Calculated properties

| Crystal | Space group | System | Method | Distance from the N defect atom to the nearest Al site of the perfect lattice [Å] |
|---|---|---|---|---|
| orthorhombic Al3Ni | Pnma, #62 | rearranged defect that replaces one Al with N | r2SCAN | 1.56 |